the reaction CHCHCHCC* → CCHCHCC* + H* on Ru(10-11) by r2SCAN+rVV10//rev-vdW-DF2 (remark: the same calculation in rev-vdW-DF2 missed its lab check) -> activation energy from the adsorbed reactant 0.38 eV
B2* → 2 B* on Mo(321) by r2SCAN+rVV10//rev-vdW-DF2 (remark: the same calculation in rev-vdW-DF2 missed its lab check) -> activation energy from the adsorbed reactant 1.16 eV